* Si(100)-(2×1), with one H on each dimer atom, band of the antisymmetric Mo-N stretch of N bonded to C and Mo (mixed with the C-N stretch of N bonded to C and Mo; rock of CH3 bonded to C; one mode per cell) at the reacting site after the step Si-H* + Mo(NtBu)2(NMe2)2 → Si-Mo(NtBu)2(NMe2)* + HNMe2, 1.2 nm² cell: rev-vdW-DF2 (remark: not checked against measurements; the product may have lower forms) infrared intensity per cell for polarization perpendicular to the surface 0.2 km/mol
* p(2×2) asymmetric-dimer reconstruction of clean Ge(100), F atom (bonded to C; F-C 1.37 Å; one of 4 alike) of intact adsorbed hexafluorobutadiene, surface concentration Γ = 0.78 nm⁻²: PBEsol ΔSCF on r²SCAN+rVV10 geometries (remark: its lab check passed, but had no case like this) EB(F 1s) (adsorbate-free surface E_vac = 0, calibrated to one experimental line) 691.15 eV
* β-ZrF4(100) carrying one extra ZrF4 formula unit, reaction Zr* + 4 F* + 4 HNMe2(g) → Zr(NMe2)4(g) + 4 HF(g) at the added Zr atom (originally bonded to 6 F), 1.54 nm² surface cell: HSE06-D3(BJ)//r²SCAN+rVV10 (remark: r2SCAN+rVV10 missed its lab check on which materials etch) ΔE_overall per atom removed 6.26 eV
* reaction Cu(iPr-amd)* → Cu(CH3CH(CH2)NC(CH3)NCH(CH3)CH3)* + H* on Al-terminated θ-CuAl2(001) precovered with 2.7 CH3CH(CH2)CH3 per nm², 1.83 nm² cell, iPr-amd: N,N'-diisopropylacetamidinate: harmonic transition-state theory on rev-vdW-DF2 (remark: this method missed its lab check on clean surfaces' barriers; the surface itself rearranges; counts from the reactant's rearranged layer; the search may have missed a lower arrangement of the layer; may be too fast, as any rise to the separated fragments isn't counted) log10(reaction probability per collision from the gas) at 300 °C, site blocking by the layer ignored 0.0
* dried a-SiO2 with strained, exposed Si atoms and 1.4 free OH groups per nm², C atom (bonded to 3 H and C; one of 3 alike) of intact adsorbed (3-aminopropyl)triethoxysilane, surface concentration Γ = 0.69 nm⁻²: r²SCAN+rVV10 (remark: one small patch, and a learned potential made the glass; the surface is metastable, as it has a lower form) d_C-H 1.09 Å, length of the C–C bond 1.51 Å, z − z(top heavy atom of the adsorbate-free surface) 2.4 Å
* unsupported (101) nanosheet comprising 8 cationic layers of orthorhombic Pca21-ZrO2, polar direction c, 37 Å² surface cell with 2 F⁻ attached to the positive face and 2 O exchanged for F on the negative face: r²SCAN+rVV10 (remark: not checked against measurements; the bare film is only metastable) ionization potential change ΔI compared with the bare slab (bulk valence band top to vacuum level, both faces averaged) -0.01 eV
* beta-Si3N4 (0001) (clean surface), surface Si atom (bonded to 3 N, and to F of the adsorbate; 0.4 Å below the adsorbate-free surface's top heavy atom) beside intact adsorbed octafluorocyclobutane, surface concentration Γ = 0.67 nm⁻²: r²SCAN ΔSCF on r²SCAN+rVV10 geometries (remark: its lab check passed, but had no case like this; the surface is metastable, as it has a lower form; at best metastable, as a reacted form is lower) EB(Si 2p3/2) (adsorbate-free surface E_vac = 0, calibrated to one experimental line) 107.57 eV, Si 2p3/2 binding energy shift relative to the substrate peak 0.76 eV, ΔBE_initial(Si 2p3/2) vs. substrate peak 0.70 eV, core-hole screening contribution to the Si 2p3/2 BE shift relative to the substrate signal 0.06 eV
* amorphous oxide of In and Ga in the atomic ratio 1:1, Ga atom (bonded to 4 O at 1.83 to 1.88 Å) (the highest in coupling of 3 such), sample 8, generated by quenching, no defect introduced: HSE06 on r²SCAN geometries (remark: such values missed their lab check; a learned potential made the glass) NQCC C_Q for Ga-71 31.8 MHz
* 4H-SiC, S–vacancy defect pair (S_C–V_C), 4H polytype, charge 0, on the C site with 4 Si at 1.88 to 1.90 Å, atom: Si with 2 C at 2.20 to 2.21 Å, 3 Si at 2.28 to 2.45 Å and 1 S at 2.45 Å, 2.4 Å from the defect: PBEsol ΔSCF on r²SCAN geometries (remark: such values missed their lab check; the frozen core may make Si's shifts 10 to 20% too large) Si 2p core-level shift relative to the same site in the perfect crystal -0.79 eV, Si 2p core-level binding energy shift relative to the average over Si sites in the perfect crystal -0.81 eV
* near-interface O vacancy in Al2SiO5/GaN(0001), 2.4 Å into the amorphous Al2SiO5 from interface 1, the Ga face, (0001), of GaN against Al2SiO5, total charge +1, reaction: among the atoms of Si-H-Si, a step that breaks O-Al, O-Si, O-Al and Si-H and forms O-H, Al-O and Si-Si: r²SCAN + harmonic transition-state theory (remark: one path at one site in one model; a more direct path may be much lower; the products have a lower arrangement; only H's modes are counted; no tunnelling; not checked against measurements) deuterium kinetic isotope effect (kH/kD) for the backward reaction at 125 °C 2.4, deuterium kinetic isotope effect (kH/kD) for the backward reaction at 400 °C 1.8
* ferroelectric LiNbO3 (R3c), Ta on Li's site: HSE06 (remark: spin-orbit coupling matters here, and is left out; less sure for a partly filled d or f shell; the host's gap is unsure) charge-state transition level (4+/3+) under the CBM 1.00 eV, charge-state transition level (3+/2+) under the CBM 0.58 eV
* uncovered (110) face of tungsten, surface W atom (bonded to 10 W, and to O of the adsorbate; level with the adsorbate-free surface's top heavy atom; one of 2 alike) beside the adsorbed product of the step OH* → O* + H* (earlier: OH is adsorbed alone), surface concentration Γ = 0.88 nm⁻²: r²SCAN ΔSCF on r²SCAN+rVV10 geometries (remark: its lab check passed, but had no case like this; the product may have lower forms) BE(W 4f7/2) relative to the Fermi edge with single-line experimental calibration 31.32 eV, W 4f7/2 binding energy shift relative to the substrate peak -0.08 eV, ΔBE_initial(W 4f7/2) vs. substrate peak 0.06 eV, core-hole screening contribution to the W 4f7/2 BE shift relative to the substrate signal -0.14 eV
* CH3OH adsorbed on the Mo(110) surface precovered with 6.2 × 10^14 O atoms/cm², surface cell area 1.12 nm²: rev-vdW-DF2 (remark: this method missed its lab check on clean surfaces) adsorption energy ΔE_ads (exothermic negative) -0.91 eV, E_ads − E_ads(clean surface), positive if weaker -0.07 eV
* ZrO2, tetragonal, S.G. P42/nmc, cation sites 9.38% Y and 9.38% V, no applied stress, one SQS realization with cell contents Zr26Y3V3O64: r2SCAN (remark: the same calculation in r2SCAN+rVV10 missed its lab check; the polar phase is strongly distorted) energy above the polar orthorhombic phase (Pca2_1) -39.9 meV per formula unit
* In segregated at the Σ5 (310)[001] symmetric tilt grain boundary in fcc Ir, areal solute density 1/0.94 nm⁻²: RPBE (remark: only its sign in r2SCAN was checked against measurements) change in ideal work of separation per segregant atom, Rice-Wang thermodynamic model, segregant remaining at its as-fractured site (negative if embrittling) -0.89 eV
* gaseous RuF2(NH2), name: amidodifluororuthenium: G0W0@ωB97X-D3(BJ)//ωB97X-D3(BJ) (remark: not checked against measurements; a ground state's spin is unsure) binding energy of occupied level 13 counted down from the HOMO, degenerate levels counted once 18.2 eV, binding energy of occupied level 14 counted down from the HOMO, degenerate levels counted once 27.7 eV, binding energy of occupied level 15 counted down from the HOMO, degenerate levels counted once 34.9 eV
* amorphous InGaZnO_x (In/Ga/Zn molar ratio 2/3/1), O atom (bonded to 3 In; 3.57 Å from the defect) at an O vacancy (charge 0; the missing O was bonded to 2 In and 1 Ga; nearest metals Ga at 1.5 Å, In at 1.7 Å, In at 2.5 Å, Ga at 2.8 Å and Zn at 3.1 Å): LAK on r²SCAN geometries (remark: such values missed their lab check; a learned potential made the glass) ¹⁷O C_Q 5.57 MHz
* Si2Cl6* dissociation to 2 SiCl3* on the Si-terminated (112) surface of tetragonal MoSi2 with 12.1 F adatoms per nm², surface cell area 1.24 nm²: harmonic transition-state theory on RPBE//rev-vdW-DF2 (remark: the surface itself rearranges; may include a further rebuilding of the surface; only an estimate, as no saddle converged; may be too fast, as any rise to the separated fragments isn't counted; the reactant is unbound in this method, so this means little) log10(kf/s⁻¹) at 200 °C -11.3, log10(kf/s⁻¹) at 300 °C -6.9, log10(kf/s⁻¹) at 400 °C -3.8
* ordered Hf0.5Zr0.5O2 (Pc), Al–Ti defect pair (Al_Hf–Ti_Hf), polar orthorhombic phase, Hf and Zr in alternate (001) planes, charge 0, spin 1/2, about C1 symmetry, nucleus: Ti with 7 O at 1.84 to 2.71 Å, part of the defect, 2.71 Å from the atom with the most spin: PBEsol on HSE06 geometries (remark: transition-metal guests' couplings missed their lab check; a lower, rearranged state exists) isotropic HFCC of titanium-47 0.84 MHz, A_dip(⁴⁷Ti) (A∥ = A_iso + 2A_dip) -0.06 MHz
* the gas-phase dissociative ionization e⁻ + SiEt(OMe)3 → Si(OMe)3 + C2H5⁺ + 2 e⁻: CCSD(T)//ωB97X-D3(BJ) (remark: not checked against measurements) 0 K thermochemical limit for the reaction 12.09 eV
* TaB2 (P6/mmm), Nb migration by the vacancy mechanism, on Ta's site, paired with a vacancy of Ta: RPBE on r²SCAN geometries (remark: the same calculation in r2SCAN missed its lab check) extrinsic diffusion activation energy (fixed vacancy concentration) 5.93 eV
* missing O atom with 2 H atoms added, near the boundary of monoclinic HfO2(001) on amorphous SiO2, z = 5.9 Å into m-HfO2, with z = 0 at interface 1: r2SCAN (remark: one site in one model; one charge is only metastable; the passivant doesn't stay bonded at the defect; its depth differs with its charge; the same calculation in HSE06 missed its lab check) thermodynamic transition level ε(+3/+2) referenced to the valence band maximum of monoclinic HfO2 -0.77 eV
* monoclinic HfO2 (P21/c), Mg on Hf's site next to Ti on Hf's site, charge -1, spin 1/2, about C1 symmetry, nucleus: O with 1 Mg at 2.16 Å and 2 Hf at 2.17 to 2.23 Å, with the most spin: r²SCAN on HSE06 geometries (remark: this charge is never the stable one; in a test radical the isotropic part was over 25% off the all-electron value) isotropic part of the ¹⁷O hyperfine tensor -88.8 MHz, electron–nuclear dipolar coupling constant T for ¹⁷O (A∥ = A_iso + 2T) -113 MHz
* [La(C2H5O7P2)(H2O)5] dissolved in water, distorted dodecahedral, singlet, ligand bound by 3 phosphoryl O, protonated at alcohol O and phosphoryl O; ligand, in any protonation state: 1-hydroxyethane-1,1-diphosphonate: B3LYP-D4/C-PCM with no outer waters highest ν_harm 3840 1/cm
* Si on Ga's site near the interface of Al2O3 on GaN(0001), 6.1 Å into the GaN from interface 1, the Ga face, (0001), of GaN against Al2O3: HISS (remark: one site in one model; shallow levels aren't counted) stable charge state q for EF anywhere in the GaN band gap 1 e
* initially bare Nb(110), after adsorbing 3.3 F per nm², reaction HF(g) → F(surface) + 1/2 H2(g), 0.92 nm² cell: RPBE//r²SCAN+rVV10 (remark: r2SCAN+rVV10 missed its lab check) average reaction energy from zero to this coverage -1.70 eV
* P42/nmc polymorph of ZrO2 with an overall cation-site Al occupancy of 12.5%, a compensating O-site vacancy fraction of 3.12% and the dopants ordered to fill contiguous cation planes one at a time, perpendicular to the polar polymorph's c axis, Zr28Al4O62 supercell, zero stress: HSE06 on r²SCAN+rVV10 geometries (remark: not checked against measurements; the polar phase is strongly distorted) highest occupied energy level vs. that of the polar Pca2_1 polymorph, aligned on the anions -0.10 eV, conduction band minimum relative to that of the polar Pca21 phase (aligned at the anions) 0.20 eV
* Al(CH3O)I2 adsorbed on Al-terminated D023-ZrAl3(110): detailed balance with unit sticking on RPBE//rev-vdW-DF2 (remark: the same calculation in rev-vdW-DF2 missed its lab check on binding energies) log10 k_des (s⁻¹) at 200 °C -1.4, log10 k_des (s⁻¹) at 300 °C 2.0, log10 k_des (s⁻¹) at 400 °C 4.3
* polar o-ZrO2 with 12.5% of the cations replaced by Y and 3.12% of the O sites left vacant as compensation, (001) thin film under 0% biaxial strain, one quasirandom Zr28Y4O62 supercell: r²SCAN+rVV10 (remark: a more distorted form of the stress-free polar phase is lower) average Bader charge per Y atom 2.26 e, average Bader charge per Zr atom 2.68 e, average Bader charge per O atom -1.35 e
* cubic diamond (C), Be–Mg defect pair (Be_C–Mg_C), charge -1, spin 1/2, about Cs symmetry, nucleus: C with 4 C at 1.53 to 1.55 Å, 2.37 Å from the atom with the most spin: DD-PBE0 on HSE06 geometries isotropic HFCC for ¹³C 24.5 MHz, b(¹³C) (where A∥ = a + 2b) 4.16 MHz, local spin population from Voronoi analysis 0.031 electrons
* Zr–N bond scission in ZrF3-NH2 (oxidized Zr nitride surface cluster) by aqueous H2O2 with retention of the O–O bond, 3 additional explicit water molecules, 1 M etchant, pathway in which the metal first binds the incoming group: r²SCAN-D4/SMD//B3LYP-D4 (remark: this method missed its lab check; the metal has fewer neighbors than in many solids, so may react far more easily than its film; the metal may hold too few waters; ωB97M-V's barriers on metals are below measured ones) ΔG‡ at 25 °C (maximum rise in G from the reactants or any prior minimum) 51.6 kJ/mol, decadic logarithm of the Eyring–Polanyi rate per bond in s⁻¹ at 25 °C with etchant at 1 mol dm⁻³ 3.8
* 3-atom manganese nucleus on the clean InP(110) surface, most stable flat-lying geometry: r²SCAN+rVV10 (remark: an atom lies within the surface; the flat form isn't level) minimum intra-cluster Mn-Mn bond length 2.89 Å, shortest adsorbate–P(surface) distance 2.40 Å, Q_Bader of the cluster 2.53 e, cluster-projected net spin moment, Hirshfeld scheme 4.7 μB, adhesion energy relative to the free cluster frozen in its supported geometry (positive = bound) 7.00 eV